Calculated properties

At the HSE06 level, a nearest-neighbor Mg(Si)–Be(Si) pair in 4H-SiC (4H polytype, charge 0, spin 1, on the hexagonal site of Si and the hexagonal site of Si, about C1 symmetry, nucleus: C with 1 Be at 1.79 Å, 2 Si at 1.85 to 1.86 Å and 1 Mg at 2.14 Å, 3.58 Å from the atom with the most spin) (remark: may be spin-contaminated) shows a smallest-magnitude principal value of the ¹³C hyperfine tensor of -8.77 MHz, a principal ¹³C hyperfine coupling constant of intermediate magnitude of -10.0 MHz, a largest-magnitude principal value of the ¹³C hyperfine tensor of 38.4 MHz and a core-polarization contribution to the ¹³C isotropic hyperfine coupling constant of -18.7 MHz.